First-principles data

Formula; Space group; System; Theory; Result
Na5H4F; R-3m; neutral Li interstitial (Li_i), 40-atom simulation cell, with respect to the elemental phases; GGA-PBEsol; E_form 2.1 eV
Sc2VIr5B2; P4/mbm; Al atom occupying a B lattice site (Al_B), 1 of 8 replaced; GGA-PBEsol; "average DOS within approximately ±0.4 eV of the Fermi level 0.538 states/eV per atom; largest single-site spin moment (m_max) 0.000 μ_B"